Simulation summary

- Ni, (111) film, about 10 Å thick, with Au for the outermost Ni: DFT-PBE (remark: doubtful) distance from a replaced site to the nearest atom of the rest of the film 2.907 Å